Simulation summary

r²SCAN predicts that an O-vacancy defect with 2 added H near the interface of amorphous HfO2 on amorphous SiO2, model 2 (0.3 Å into the amorphous HfO2 from interface 1) (remark: one site in one model; a metastable level in HSE06; the passivant doesn't stay bonded at the defect; includes a wider rearrangement of the stack; an unsure charge correction; the same calculation in HSE06 missed its lab check) has a transition level above valence band of amorphous HfO2 (+4/+3) of 3.60 eV.
TASK predicts that O-deficient site (V_O) with added H close to the a-HfO2/a-Al2O3 interface (0.1 Å into the amorphous Al2O3 from interface 1) (remark: one site in one model; a metastable level in HSE06; the same calculation in HSE06 missed its lab check) has a transition level above valence band of amorphous HfO2 (+1/0) of 4.27 eV and a transition level above valence band of amorphous HfO2 (0/-1) of 4.45 eV.